{"formula": "CoFe2Cr", "sg": "I4/mmm, #139", "xc": "PBEsol", "remark": "doubtful", "DOS within ~0.2 eV of E_F [states/eV per atom]": 1.294, "mean Fermi velocity ⟨v_F⟩ [10⁵ m/s]": 2.347, "near-E_F spin polarization [%]": 5.56, "max. atomic spin moment m_s [μ_B]": 1.287, "orientationally averaged unscreened plasma frequency [eV]": 5.123, "intraband plasma frequency ω_p (E ∥ ab) [eV]": 5.120}
{"formula": "GeSnC", "sg": "P3m1, #156", "xc": "revTPSS", "DOS within ~0.2 eV of E_F [states/eV per atom]": 0.394}
{"formula": "PdTiTe2S2", "sg": "P2/m, #10", "xc": "LAK", "DOS within ~0.2 eV of E_F [states/eV per atom]": 0.378}
{"formula": "MoReS2Se2", "sg": "P3m1", "case": "at 3 GPa", "xc": "PBE+D3(BJ)", "DOS within ~0.2 eV of E_F [states/eV per atom]": 0.428}
{"formula": "CoPt2Ni", "sg": "Cmmm", "case": "+2% biaxial strain in the (010) plane", "xc": "LDA", "DOS within ~0.2 eV of E_F [states/eV per atom]": 1.427, "mean Fermi velocity ⟨v_F⟩ [10⁵ m/s]": 2.733, "near-E_F spin polarization [%]": -51.70, "max. atomic spin moment m_s [μ_B]": 1.804}
{"formula": "LiW", "sg": "Pmma, #51", "xc": "LDA", "DOS within ~0.2 eV of E_F [states/eV per atom]": 0.819, "mean Fermi velocity ⟨v_F⟩ [10⁵ m/s]": 4.011}
{"formula": "RhCo3", "sg": "R-3m, #166", "xc": "PBE", "remark": "doubtful", "DOS within ~0.2 eV of E_F [states/eV per atom]": 1.245}
{"formula": "AlCdCaSi2", "sg": "P3m1, #156", "case": "lattice parameters set to SrCdAlSi2 values", "xc": "revTPSS", "DOS within ~0.2 eV of E_F [states/eV per atom]": 0.378}
{"formula": "AlGaIn2Se6", "sg": "R3, #146", "case": "+2.25% uniaxial deformation along [0001], cell otherwise fixed", "xc": "PBE", "remark": "doubtful", "DOS within ~0.2 eV of E_F [states/eV per atom]": 0.016}
{"formula": "InSn5", "sg": "F222", "case": "-1% biaxial strain in the (001) plane", "xc": "LDA", "DOS within ~0.2 eV of E_F [states/eV per atom]": 0.510}
{"formula": "FeCoB2", "sg": "Pmn21", "case": "-1.5% biaxial strain in the (010) plane", "xc": "PBE", "DOS within ~0.2 eV of E_F [states/eV per atom]": 0.569, "near-E_F spin polarization [%]": -64.46, "max. atomic spin moment m_s [μ_B]": 1.272, "energy relative to the unstrained structure [meV atom⁻¹]": 4.675, "avg. in-plane stress (+ = tension) [GPa]": -6.605}
{"formula": "In2AgAu2", "sg": "P3m1, #156", "case": "+1.5% biaxial strain parallel to (0001)", "xc": "LDA", "remark": "doubtful", "DOS within ~0.2 eV of E_F [states/eV per atom]": 0.346}
{"formula": "WTaS4", "case": "two-dimensional crystal, biaxial in-plane strain ε = +1.5%", "xc": "PBEsol", "DOS within ~0.2 eV of E_F [states/eV per atom]": 0.392}
{"formula": "NbN", "sg": "Fm-3m", "xc": "PW91", "DOS within ~0.2 eV of E_F [states/eV per atom]": 0.481}
{"formula": "B1 carborundum", "xc": "rSCAN", "DOS within ~0.2 eV of E_F [states/eV per atom]": 0.136}
{"formula": "SnRu2SrO6", "sg": "P4/mmm, #123", "case": "8 GPa", "xc": "LDA", "remark": "doubtful: the k-mesh, or the interpolation on it, may be too coarse", "DOS within ~0.2 eV of E_F [states/eV per atom]": 0.875}